Calculations on the Zn0.9375Cd0.0625S0.25Se0.75–Ge heterointerface on Ge(110) with HSE06+SOC yield a valence band offset (first layer relative to the second layer) of -1.63 eV, a calculated band gap of the first layer of 2.33 eV and a calculated band gap of the second layer of 0.716 eV. Calculations on the AlxGa1−xN (x = 0.5625)–AlxGa1−xN (x = 0.125) heterointerface on GaN(0001) with HSE06+SOC (remark: this method failed a lab check: barrier for holes) yield a valence band offset (first layer relative to the second layer) of -0.233 eV.